First-principles data

PET-OMat-S (machine-learned potential) predicts that Ir7 Zr1 in Fm-3m has an atomic volume of 15 Å3/atom.